DFT results

| compound | system | theory | remark | result |
|---|---|---|---|---|
| perovskite SrZrO₃ with 2 substitutional La_Sr and 1 V_Sr in 8 formula units | lowest arrangement found, stress-free, space group Pm, pseudocubic axes a ≤ b ≤ c | PBEsol on r2SCAN+rVV10 geometries | not checked against measurements | mean Zr Born charge Z* parallel to a 5.86 e; mean Born charge of zirconium in the b direction 5.84 e; ⟨Z*_cc⟩ of Zr 5.83 e; mean O Born charge Z* parallel to a -2.80 e; mean Born charge of oxygen in the b direction -2.80 e; ⟨Z*_cc⟩ of O -2.81 e |
| GeO₂/Ge(001) | model's 8 Ge atoms bonded to two Ge and two O in the Ge in a stack | PBEsol on HSE06 geometries | atoms' shifts narrowly missed their lab check; one small model of the interface | mean initial-state Ge 2p BE shift vs. the mean line inside the Ge 0.12 eV; minimum Ge 2p binding-energy shift in the initial-state approximation, referenced to the mean line inside the germanium 0.02 eV; maximum initial-state contribution to the Ge 2p binding-energy shift relative to the average line in the Ge interior 0.24 eV |
| AlN(0001) with 0.75 ML OH and 0.25 ML H₂O together capping every top Al atom | N atom (in C2H8N, which has no bond to the surface; bonded to 2 H and 2 C; donating 2 H bonds to O) of reacted HNMe2 (turned into C2H8N (with H from the slab, with no bond to the surface)), coverage 1.00 per nm² | r2SCAN ΔSCF on r2SCAN+rVV10 geometries | its lab check passed, but had no case like this; the slab has an unscreened polarization field; the surface is metastable, as it has a lower form; other products may be lower | screening component of the substrate-referenced nitrogen 1s binding-energy shift 1.47 eV |
| additional H atom in a-Ti₄₂C₁₇N₄₁ | in one cell, at the most stable site, with nearby atoms C 1.10, N 2.11, N 2.48 Å away, without zero-point energy | RPBE on rescaled r2SCAN geometries | not checked against measurements; a learned potential made the glass | solution energy per atom at the energetically most favourable site, relative to H₂(g) -0.29 eV |
| a bilayer of PtSSe (S-Pt-Se from the bottom) on HfS2 in AbC BaC stacking | sites lettered from the bottom, anions in capitals, strained to a common lattice | rev-vdW-DF2 | not checked against measurements | potential step ΔV (upper minus lower vacuum) 493.6 mV; rigid-layer shear mode frequency 14.4 cm-1; interlayer breathing mode of rigid layers 28.2 cm-1 |
| a shorted capacitor of polar (Pca21) ZrO2 (001) between O-ended IrO2(100) electrodes | 8 cation planes thick, rutile IrO2 strained to fit the film, single domain, polarization counted from cubic fluorite, polarized from bottom to top, with one O moved from the film's outermost layer into the electrode at the top interface, one per 80 Å², neutral cell, planes counted from the interface that the polarization points away from | r2SCAN+rVV10 | not checked against measurements; an electrode reconstructed; the film didn't stay uniform, so its phase and any polarization are only the starting ones | out-of-plane polar shift between the cation and anion sublattices at cation layer 2 -0.04 Å; out-of-plane polar shift between the cation and anion sublattices at cation layer 3 -0.01 Å; out-of-plane polar shift between the cation and anion sublattices at cation layer 4 -0.02 Å; out-of-plane polar shift between the cation and anion sublattices at cation layer 5 -0.02 Å; out-of-plane polar shift between the cation and anion sublattices at cation layer 6 -0.01 Å; out-of-plane polar shift between the cation and anion sublattices at cation layer 7 0.02 Å |
| one Pd_Ti substitutional defect at 2.2 Å depth under the TiN(100) surface | - | RPBE on rescaled rev-vdW-DF2 geometries | the same calculation in rev-vdW-DF2 missed its lab check on pure metals; run without spin, though it may be magnetic | Pd-for-Ti substitution energy vs. solid palladium and titanium 5.22 eV; segregation energy relative to the equivalent site 4.2 Å below the surface (negative if this site is favored) -0.69 eV |
| a-InGaZnO (In:Ga:Zn = 1:2:1) | O atom (bonded to 1 In and 2 Ga at 1.82 to 2.20 Å), defect-free, quenched sample 6 | r2SCAN with semicore states | such values missed their lab check; a learned potential made the glass | oxygen-17 quadrupolar coupling C_Q 4.09 MHz |
| slab model of the tetragonal ZrO₂ (110) surface (P42/nmc, free-standing, 6 cation layers) | indexed on a 3.6 × 3.6 × 5.2 Å cell, with 2 × (O replaced by NH) on each face per 26 Å² cell | r2SCAN+rVV10 | not checked against measurements; the bare film is only metastable; it may have no barrier to the lower form; only metastable | reaction energy ΔE per replacement of O with NH on the pristine film, consuming NH₃ and releasing H₂O (negative if favourable) 0.911 eV |
| homogeneous gas-phase silylation step SiH₂I₂ + SiH₂Cl₂ → SiHCl₂SiHI₂ + H₂ | - | PW6B95-D3(BJ)//ωB97X-D3(BJ) | not checked against measurements | H(products) − H(reactants) at 298 K 0.8 kJ/mol |
| baddeleyite-type HfO₂ | yttrium-niobium pair (YHf–NbHf), charge +1, spin 1/2, about C1 symmetry | DD-PBE0 on HSE06 geometries | - | total net spin on hafnium atoms -0.03 electrons; total net spin on niobium atoms 0.00 electrons; total net spin on oxygen atoms 1.04 electrons; total net spin on yttrium atoms 0.00 electrons |
| hydroxylated α-Al2O3(0001), with 15.3 bridging OH per nm² | reaction O-H* + BMe3 → O-BMe2* + CH4 (first ligand exchange), 1.37 nm² cell | transition-state theory on r2SCAN+rVV10 | this method missed its lab check on barriers | log10 reaction rate (s⁻¹ per free site, from the gas, 1 Torr, 100 °C) -13.7; log10 reaction rate (s⁻¹ per free site, from the gas, 1 Torr, 200 °C) -11.1; log10 reaction rate (s⁻¹ per free site, from the gas, 1 Torr, 300 °C) -9.3; log10 reaction rate (s⁻¹ per free site, from the gas, 1 Torr, 400 °C) -8.1; common logarithm of the rate coefficient in s⁻¹ for reaction from the adsorbed state at T = 100 °C -8.3; common logarithm of the rate coefficient in s⁻¹ for reaction from the adsorbed state at T = 200 °C -4.3 |